When an In vacancy near the pseudomorphic In0.5Ga0.5As/InP(001) interface (8.1 Å into the In0.5Ga0.5As from interface 1, at a site bonded to 4 As) is calculated with HSE06 (remark: one site in one model; a metastable level; this method missed its lab check), the vertical charge transition level above the In0.5Ga0.5As VBM (charge -1 → -2) is 0.52 eV, the E_relax after vertical transition (-1 → -2) is 0.17 eV, the vertical charge transition level above the In0.5Ga0.5As VBM (charge -2 → -1) is 0.19 eV, the E_relax after vertical transition (-2 → -1) is 0.16 eV and the ΔQ = (Σ m_i ΔR_i²)^½ between charge states -1 and -2 is 3.9 amu^½ Å. We ran HSE06 on an As vacancy near the pseudomorphic In0.5Al0.5As/In0.5Ga0.5As(001) interface (2.2 Å into the In0.5Al0.5As from interface 1, at a site bonded to 2 Al + 2 In) (remark: one site in one model; one charge is only metastable; this method missed its lab check) and found that its vertical charge transition level above the In0.5Ga0.5As VBM (charge +3 → +2) is 0.48 eV, its E_relax after vertical transition (+3 → +2) is 0.52 eV and its ΔQ = (Σ m_i ΔR_i²)^½ between charge states +3 and +2 is 9.7 amu^½ Å. When a near-interface H interstitial at Al2O3 on In0.5Ga0.5As(110) (0.2 Å into the amorphous Al2O3 from interface 2, the lower (110) face of In0.5Ga0.5As against Al2O3, bonded to 1 As at charge +1, bonded to 1 Al + 1 Ga at charge -1) is calculated with HSE06 (remark: one site in one model; a metastable level; includes a wider rearrangement of the stack; the H stays a proton, with its electrons on the stack's own atoms; this method missed its lab check; includes rebonding), the vertical charge transition level above the In0.5Ga0.5As VBM (charge 0 → -1) is 1.34 eV, the E_relax after vertical transition (0 → -1) is 1.32 eV and the ΔQ = (Σ m_i ΔR_i²)^½ between charge states 0 and -1 is 30.1 amu^½ Å.